Calculations on ordered Sn₀.₆Si₀.₂Ge₀.₂ (R3m) with GFN1-xTB (tight binding) yield a Voigt–Reuss–Hill shear modulus of 19.66 GPa, an isotropic Young's modulus in the Voigt–Reuss–Hill (VRH) scheme of 53.51 GPa, an elastic stiffness coefficient c11 of 95.75 GPa, an elastic stiffness coefficient c12 of 51.85 GPa, an elastic stiffness coefficient c13 of 46.52 GPa and an elastic stiffness coefficient c33 of 97.02 GPa.
With LDA, we obtain for AlSeH (P1) (remark: doubtful: the cell isn't fully relaxed) a calculated band gap of 1.68 eV.
Calculations on BeAg₂GeSe₄ (I4̄2m) with PET-OMat-S (machine-learned potential) yield a B0 of 53 GPa.
Calculations on ordered Ga₁.₅Al₀.₅NAs (Cm) with PBEsol yield a lowest optical-branch frequency at the BZ center (negative for an imaginary mode) of 52.22 1/cm.
Calculations on Al₃BP₃As (Pmm2) with HSE06 yield a calculated band gap of 1.27 eV.
Calculations on silver manganese aluminum oxide (AgMn₂AlO₄) (I4̄2m) with r2SCAN (remark: not the ground state) yield a V/N of 12.9 Å3/atom.
With r2SCAN, we obtain for zinc aluminum sulfide (ZnAl₂S₄) (P4̄2m) (at the lattice parameters of ZnAl₂Se₄) an average nearest-neighbor distance of 2.349 angstrom and an average distance from the S site to its 3 nearest neighbors of 2.369 angstrom.
Calculations on WSTe (R3m) with r2SCAN+D3(BJ) yield a calculated lowest direct band-gap energy E_dir of 1.637 eV.
Calculations on HfZr3STe7 (P3m1) with rVV10 yield a ΔEf of -0.92 eV per atom.
Calculations on ordered Sn₀.₄Si₀.₆ (Imm2) (under 6 GPa pressure) with LDA+SOC yield a density of states within about 0.2 eV of the Fermi energy of 0.081 states/eV per atom.
With r2SCAN, we obtain for ordered Ba₁.₅Sr₀.₅HfSe₂S₂ (P1) an average Se nearest-neighbor distance of 2.524 angstrom.
With PET-OMAD-S (machine-learned potential), we obtain for lutetium scandium tantalum oxide (LuScTa₂O₈) (P2) a V/N of 12.0 Å3/atom.
With HSE06, we obtain for sodium rhodium boride (NaRh₃B) (P6/mmm) (at the lattice parameters of NaPt₃B) a calculated band gap of 0.00 eV.
With PET-OMAD-S (machine-learned potential), we obtain for NaBiSe2 (R3m) a ΔEf of -0.70 eV per atom.
With PBEsol, we obtain for Cu2CdSiSTe3 (Cm) a ΔEf of -0.21 eV per atom.
Calculations on mercury zinc telluride (Hg₂ZnTe₃) (Imm2) with Stillinger-Weber (force field) yield a B0 of 45 GPa.
Calculations on yttrium copper selenide (YCuSe₂) (R3̄m) with r2SCAN (remark: without LO-TO splitting) yield a highest-frequency Γ mode without LO–TO splitting of 319 1/cm.
With vdW-DF-cx, we obtain for ordered Al₀.₈Ga₀.₂N (Immm) a calculated band gap of 3.12 eV.
Calculations on lithium yttrium sulfide (LiYS₂) (I4₁/amd) ((001)-plane biaxial strain: +0.8%) with r2SCAN (remark: without LO-TO splitting) yield a highest-frequency Γ mode without LO–TO splitting of 279 1/cm.
Calculations on the Ta-Cu-Al compound TaCuAl₂ (P4/mmm) with PET-OMAD-S (machine-learned potential) yield a V/N of 14.6 Å3/atom.
Calculations on B4P3N (Imm2) (+1% biaxial strain in the (010) plane) with DD-RSH-CAM yield a calculated lowest direct band-gap energy E_dir of 1.255 eV.
With PBEsol, we obtain for titanium niobium silicide (Ti₂NbSi₃) (P6̄m2) (remark: without LO-TO splitting) a highest-frequency Γ mode without LO–TO splitting of 420 1/cm.
With r2SCAN, we obtain for AlBAs₂ (R3m) (uniaxial strain ∥ [11̄00]: -2%) a lowest optical-branch frequency at the BZ center (negative for an imaginary mode) of 94.31 1/cm.
With r2SCAN, we obtain for MgLa₂GeO₆ (C2/m) a mass per unit volume of 6.663 g/cm3, an average nearest-neighbor distance of 2.012 angstrom, a lattice constant a of 9.500 angstrom, a b of 5.476 angstrom, a c of 5.528 angstrom and an angle between the a and c axes of the conventional cell of 125.3 degrees.
With PET-OMat-S (machine-learned potential), we obtain for Cu₂SiO₄ (I4̄2d) ((001)-plane biaxial strain: +1.6%) (remark: without LO-TO splitting) a highest-frequency Γ mode without LO–TO splitting of 857 1/cm.
With TM, we obtain for LiNaSO₄ (I4̄) a calculated lowest direct band-gap energy E_dir of 5.717 eV.
Calculations on magnesium lanthanum niobium oxide (Mg₂LaNbO₆) (I4/m) with PBEsol yield a ΔEf of -2.47 eV per atom.
With PBEsol, we obtain for ordered BaSe₂.₅S₀.₅ (C2) (remark: doubtful: the cell and its end members may not have kept one structure) a mixing energy relative to BaS₃ and BaSe₃ in the Aea2 structure of 22.96 meV atom⁻¹.
With PBEsol, we obtain for Y₂Si₂O₇ (P2₁/m) a total (electronic + ionic) dielectric constant of 9.9.
With MACE-MPA-0 (machine-learned potential), we obtain for cubic Cs₂NaFeCl₆ a lowest optical-branch frequency at the BZ center (negative for an imaginary mode) of 33.64 1/cm.
Calculations on the Pt-Cu-Zn compound Pt₂CuZn (P4/mmm) with HISS yield a calculated band gap of 0.00 eV.
Calculations on TlInSeCl6 (I-4) (-2.4% uniaxial strain along [001]) with LDA yield an energy difference ΔE with respect to the unstrained lattice of 1.045 meV atom⁻¹ and an applied uniaxial stress (σ > 0 for tension) of -0.559 GPa.